Calculated properties

r2SCAN+rVV10 run on otherwise H-terminated Si(110), reaction C2H2(g) → C2H2* (addition to dangling bonds; one C atom bonds to each site) at two top atoms that surface each other across a trough (bare Ge and bare Ge), surface supercell of 1.25 nm² finished: newly formed C-Ge bond length in the product (shorter of two) = 1.97 Å, d(C–Ge) in the product (longer of the two new bonds) = 1.97 Å